crystal	space group	case	method	remark	surface energy γ [J/m2]	observed
TiNbGe2Si2 (100) surface	#5	6.4-Å-thick slab	DFT (PBEsol)	-	1.95	-
IrPt2	Immm	(001) surface, 12.5 Å film	DFT (PBE)	-	1.88	-
In4AlN5 (110) surface	#12	9.1-Å-thick slab	PBE+D3(BJ)	doubtful: it includes the strain energy of another functional's geometry	2.10	-
MnFePtNi (110) surface	#99	11.4-Å-thick slab	rev-vdW-DF2	doubtful: it includes the strain energy of another functional's geometry	2.25	-
Ga2Al3As5 (100) surface	#44	4.1-Å-thick slab	SevenNet-0 (machine-learned potential)	-	0.45	-
NaGeNO (100) surface	#29	11.2-Å-thick slab	DFT (PBE)	doubtful: it includes the strain energy of another functional's geometry	0.98	-
wurtzite GaAs (10-10) surface	#186	10.4-Å-thick slab	DFT (PBEsol)	-	0.58	GaAs (F-43m): surface energy 0.87 J/m² ((110) face, fracture energy, fracture experiments)
Zn2SO (010) surface	#8	15.6-Å-thick slab	DFT (PBE)	doubtful: it includes the strain energy of another functional's geometry	0.40	-
NaMoO2 (11-20) surface	#166	5.7-Å-thick slab	DFT (r2SCAN)	doubtful: it includes the strain energy of another functional's geometry	0.93	-
Al4P2AsSb (11-20) surface	#160	6.1-Å-thick slab	DFT (r2SCAN)	-	0.84	-
WSiC2 (11-20) surface	#160	4.6-Å-thick slab	DFT (PBEsol)	-	2.16	-
RuIrSi4 (11-20) surface	#166	4.0-Å-thick slab	DFT (PBE)	-	1.19	-